compound; space group; case; theory; remark; highest zone-center phonon [cm-1]
Hg2CuBS4; I-4; -; GGA-PBEsol; without LO-TO splitting; 614
SnHgCu2STe3; Cm; under 4.5 GPa; GGA-PBEsol; without LO-TO splitting; 327